{"compound": "AlN", "system": "pair made of a Zn atom occupying an Al lattice site and interstitial H, charge -1, spin 1/2, about Cs symmetry, nucleus: Al with 4 N at 1.87 to 1.90 Å, 4.0 Å from the atom with the most spin", "method": "DFT-HSE06", "remark": "this charge is never the stable one; the isotropic part lacks core polarization", "²⁷Al principal hyperfine constant Aii (smallest in magnitude) [MHz]": 25.2, "aluminum-27 A-tensor principal value ranked second by magnitude [MHz]": 25.3, "largest-magnitude principal value of the ²⁷Al hyperfine tensor [MHz]": 32.5}